Calculated properties

crystal, symmetry, functional, result
Ni3Zn2, R-3m, r2SCAN meta-GGA, unscreened plasma energy of free electrons 5.20 eV; least unscreened plasma energy over polarisations 5.00 eV; lowest plasmon 14.14 eV; plasmonic quality −ε1/ε2 at 633 nm 0.36; sunlight absorbed by an opaque piece 39 %; daylight through a 10 nm film 32 %
Sc2CoPd, Fm-3m, r2SCAN meta-GGA, unscreened plasma energy of free electrons 4.30 eV; lowest plasmon 11.75 eV; plasmonic quality −ε1/ε2 at 633 nm 0.32; sunlight absorbed by an opaque piece 44 %; daylight through a 10 nm film 37 %; mean interband ε2 from 800 to 2500 nm 27